- rhombohedral Al4C3 in R-3m, +3% biaxial strain in the (0001) plane, other dimensions held: r2SCAN (remark: doubtful) effective mass of electrons 0.33 m_e
- ordered Mg0.5Zn0.5O in R3m, -1.5% equibiaxial strain in (10-10): PBEsol effective mass of electrons 0.24 m_e
- Li7VO6 in R3: PBE (remark: doubtful) effective mass of electrons 2.15 m_e
- ordered W0.75Mo0.25SeTe in Pmm2, uniaxial strain ∥ [001]: +2%: PBEsol (remark: doubtful) effective mass of electrons 0.46 m_e
- In3GaSe3S, sheet, -2.4% biaxial strain in its plane: PBE effective mass of electrons 0.22 m_e
- InGaAlSb3 in Cm: SCAN (remark: doubtful: the gap is so narrow that the bands may be inverted) effective mass of electrons 0.02 m_e
- CaH12O6Br2 in P321, +1% uniaxial strain along [0001], other dimensions held: vdW-DF-cx effective mass of electrons 0.40 m_e
- Mg2HgSe2S in Cmc21: optB88-vdW effective mass of electrons 0.18 m_e
- LaYAl2O6 in Imm2: PBEsol effective mass of electrons 0.77 m_e
- ordered Mg0.4Zn0.6O in R3m, -3% strain along [0001], no Poisson relaxation: PBE effective mass of electrons 0.23 m_e
- YGaAl4N6 in Cm: GLLB-SC effective mass of electrons 0.31 m_e
- WSSe in P-3m1, (0001) biaxial strain, ε_∥ = +2%, ε_⊥ = 0: GFN1-xTB (tight binding) effective mass of electrons 0.62 m_e